Calculated properties

When the aluminum–nickel complex (Al_Si–Ni_i) in diamond cubic silicon (total magnetization (μB): 1 for q = 0, 0 for q = -1) is calculated with DFT (r2SCAN) (remark: this method missed its lab check), the charge-state transition level (0/-) referenced to the VBM is 0.40 eV and the charge-state transition level (0/-) under the CBM is 0.38 eV.
We ran DFT (r2SCAN) on a nickel substitutional on titanium in anatase titanium dioxide (total magnetization (μB): 1 for q = -1, 2 for q = -2) and found that its ΔQ in the one-dimensional configuration coordinate diagram (-1/-2) is 1.80 amu^½ Å and its ΔR_max between charge states -1 and -2 is 0.22 Å.
We ran optB88-vdW//rev-vdW-DF2 on the elementary step MoO2(acac)2(ads) → MoO(acac)2(ads) + O(ads) on H-precovered Mo(110) (4.6 H per nm²) (1.75 nm² cell, acac: acetylacetonate) (remark: the same calculation in rev-vdW-DF2 missed its lab check on clean surfaces' barriers; it binds differently on the clean surface) and found that its ΔETS relative to the clean surface (gas-phase reference for both) is 0.07 eV.
We ran PBEsol on r2SCAN geometries on interstitial Ti in amorphous Si2N2O (lowest-energy site per supercell, averaged over supercells) (remark: not checked against measurements; a learned potential made the glass; the guest binds to a flaw of the glass in some cells; this method may prefer other sites; inside a band) and found that its charge-state transition level (3+/2+) referenced to the VBM is -0.72 eV.
When the appearance of Cl⁺ from gaseous Ta(SiH3)Cl4 under electron impact (co-products: Ta(SiH3)Cl3 + 2 e⁻) is calculated with CCSD(T)//ωB97X-D3(BJ) (remark: not checked against measurements), the thermochemical reaction threshold ΔE(0 K) is 16.76 eV.
We ran hybrid DFT (HSE06) on Hf on Al's site next to a vacancy of Al in alpha-Al2O3 (R-3c) (charge -3, spin 1/2, about C1 symmetry, nucleus: Al with 6 O at 1.81 to 2.03 Å, 3.57 Å from the atom with the most spin) (remark: the isotropic part lacks core polarization) and found that its principal ²⁷Al hyperfine coupling of smallest magnitude is 24.4 MHz, its ²⁷Al principal hyperfine constant Aii (middle in magnitude) is 24.7 MHz and its largest-magnitude principal value of the ²⁷Al hyperfine tensor is 27.8 MHz.
When the reaction SiF* → F* + Si* on Si-terminated tetragonal WSi2(112) precovered with 12.1 O per nm² (1.24 nm² cell) is calculated with optB88-vdW//rev-vdW-DF2 (remark: the same calculation in rev-vdW-DF2 missed its lab check on clean surfaces' barriers; the surface itself rearranges; the layer rearranges into a higher form than its reference, and a lower one may exist; may include a further rebuilding of the surface), the reverse activation barrier from the separately adsorbed products is 1.20 eV and the ΔETS relative to the clean surface (gas-phase reference for both) is 0.42 eV.
We ran r2SCAN-D4//ωB97X-D3(BJ) on the gas-phase protolysis NbH3Cp2 + HI → NbH2Cp2I + H2 (remark: the same calculation in ωB97M-V missed its lab check on activation energies) and found that its activation enthalpy ΔH‡ at 298 K for the singlet pathway from isolated reactants is 38.2 kJ/mol.
We ran PBEsol ΔSCF on r2SCAN+rVV10 geometries on an O atom (bonded to H and C; donating an H bond to O) of intact adsorbed acetylacetone (enol) on fluorinated m-HfO2(001) with 7.6 bridging F/nm² (coverage = 0.95/nm2) (remark: its lab check passed, but had no case like this; one of several forms of this termination; the surface is metastable, as it has a lower form) and found that its O 1s binding energy (referenced to the vacuum level of the adsorbate-free surface, calibrated to one measured line) is 539.55 eV and its oxygen 1s core-electron binding energy shift (ΔCEBE) from the same level in the substrate is 3.03 eV.
We ran ωB97M-V//r2SCAN+rVV10 on the reaction Sc* + 3 F* + 2 PEt3(g) → Sc vacancy + ScF3(PEt3)2(g) at a top Sc atom (originally bonded to 5 F) on five-coordinate site of ScF3(100) (1.62 nm^2 surface supercell) (remark: not checked against measurements; includes a rearrangement of the surface; the vacancy's form may be peculiar to r2SCAN+rVV10) and found that its energy of the overall reaction per atom removed is 3.16 eV.
When interstitial O at the Σ5 (310)[001] symmetric tilt grain boundary in θ-CuAl2 (solute coverage of 1.1 nm⁻²) is calculated with PBEsol + Landauer transport (remark: the same calculation in r2SCAN missed its lab check on pure metals' clean boundaries; may include another fault beside the boundary; may not be converged), the solute contribution to the specific grain boundary resistance is 0.167 fΩ m², the specific resistance is 0.614 fΩ m², the average reflection probability R is 37.0 % and the G/A (Landauer) is 0.6026 ×10¹⁵ S/m².
When a magnesium substitutional on aluminum in ordered Ga0.125Al0.875N (#8) (alloy with ordered site occupancy, 2a crystallographic site with 4 adjacent nitrogen atoms, 1.90 Å away on average) is calculated with DD-RSH-CAM (remark: a further charge may be stable; this method missed its lab check), the most positive stable charge is 1 e.